DFT results

Calculations on tetragonal MgTiPdIn (P4mm) with DFT-r2SCAN yield a near-Fermi-level density of states (DOS, window half-width ≈ 0.2 eV) of 0.708 states/eV per atom, an orientationally averaged unscreened plasma frequency of 4.058 eV, a ħω_p,ab of 3.732 eV, an unscreened plasma frequency along c of 4.641 eV, a direction-averaged ρλ of 13.95 10⁻¹⁶ Ω m² and an in-plane ρ$_{0}$ × λ (⊥ c) of 16.96 10⁻¹⁶ Ω m². With DFT-r2SCAN, we obtain for rhombohedral ZrTaC (R3m) (in the unit cell of TiTaC) (remark: without LO-TO splitting) a highest optical phonon frequency at Γ of 712 1/cm.